- sulvanite-type copper vanadium telluride (P$\bar{4}$3m, cubic): r²SCAN+rVV10 mass density 6.25 g/cm³, E$_{hull}$ (compound itself excluded from the hull) -26 meV atom⁻¹, cohesive energy E$_c$ 3.69 eV/atom
- Sc$_4$CoTe (Pnma, orthorhombic): r²SCAN+rVV10 mass density 4.91 g/cm³, E$_{hull}$ (compound itself excluded from the hull) 18 meV atom⁻¹, cohesive energy E$_c$ 4.62 eV/atom, density of states at the Fermi level 0.76 per eV per atom
- Zr$_3$Pd$_4$Zn$_4$ (Immm, orthorhombic), spin-restricted: r2SCAN mass density 8.49 g/cm³, cohesive energy E$_c$ 4.06 eV/atom, density of states at the Fermi level 0.624 per eV per atom
- MgZn$_4$Se$_5$ (P3m1, trigonal): r²SCAN+rVV10 mass density 4.88 g/cm³, E$_{hull}$ (compound itself excluded from the hull) 18 meV atom⁻¹, cohesive energy E$_c$ 3.14 eV/atom
- Cu$_2$GeSe$_2$S (Imm2, orthorhombic): r2SCAN mass density 5.27 g/cm³, E$_{hull}$ (compound itself excluded from the hull) 33 meV atom⁻¹, cohesive energy E$_c$ 3.59 eV/atom, density of states at the Fermi level 0.15 per eV per atom
- triclinic nickel(II) metavanadate: r2SCAN mass density 4.42 g/cm³, E$_{hull}$ (compound itself excluded from the hull) -4 meV atom⁻¹, cohesive energy E$_c$ 5.69 eV/atom
- NaPrO2 (I41/amd): r2SCAN mass density 5.13 g/cm³, E$_{hull}$ (compound itself excluded from the hull) -89 meV atom⁻¹
- Sr$_3$Sb$_4$O$_{12}$ (Im$\bar{3}$m, cubic): r2SCAN mass density 5.85 g/cm³, E$_{hull}$ (compound itself excluded from the hull) 151 meV atom⁻¹, cohesive energy E$_c$ 4.68 eV/atom, density of states at the Fermi level 0.07 per eV per atom
- LaZn2Al2 (I4/mmm): r2SCAN mass density 5.46 g/cm³, E$_{hull}$ (compound itself excluded from the hull) -35 meV atom⁻¹, cohesive energy E$_c$ 3.32 eV/atom, density of states at the Fermi level 0.30 per eV per atom
- SrLaTa$_2$O$_3$N$_3$ (P1, triclinic): r2SCAN mass density 8.52 g/cm³, E$_{hull}$ (compound itself excluded from the hull) 44 meV atom⁻¹, cohesive energy E$_c$ 6.85 eV/atom
- (XeF$_2$)(N$_2$O$_4$) (P$\bar{1}$, triclinic): optB86b-vdW mass density 3.00 g/cm³, E$_{hull}$ (compound itself excluded from the hull) 88 meV atom⁻¹
- R-niobia (C2/m, monoclinic): r2SCAN mass density 4.50 g/cm³, E$_{hull}$ (compound itself excluded from the hull) 8 meV atom⁻¹, cohesive energy E$_c$ 6.75 eV/atom [lab value: Nb2O5 (phase not stated): density 4.6 g/cm³ (given as specific gravity), cohesive energy 6.79 eV per atom]